| Crystal | Case | Method | Remark | Alloy formation energy referenced to the corresponding InSbSeTe$_{2}$ and InSbSTe$_{2}$ sheets [meV/atom] |
|---|---|---|---|---|
| In3Sb3Se2STe6 | sheet | PBEsol | doubtful: the cell and its end members may not have kept one structure | -0.547 |
| In$_{3}$Sb$_{3}$SeS$_{2}$Te$_{6}$ | two-dimensional crystal | r2SCAN+D4 | doubtful: it includes the strain energy of another functional's geometry | -0.680 |